Simulation summary

- La2AuNBr2 in #72: DFT (r2SCAN) shear modulus μ 16 GPa, Young's modulus 43 GPa
- SrTiGe in #129: DFT-PBE ΔEf -0.46 eV/atom
- Sm2O3 in P6322: hybrid DFT (HSE06) (remark: 4f levels left out) calculated direct band gap 3.89 eV [observed: Sm2O3 (cubic, Ia-3): band gap = 5.0 eV]
- Li2CuN in #191: r2SCAN+rVV10 volume 10.6 Å³/atom